{"formula": "GaN(000-1)-(2×2)-Ga_ad, clean surface", "case": "neutral Al atom on Ga's site, surface cell area 1.05 nm²", "xc": "rev-vdW-DF2//r2SCAN+rVV10", "remark": "r2SCAN+rVV10 missed its lab check", "segregation energy from the sixth atomic layer to an adatom's place (negative if favourable) [eV]": 0.41, "E_seg(6→2), negative = favourable [eV]": -0.02, "segregation energy from the sixth to the fourth atomic layer, negative if favourable [eV]": -0.01}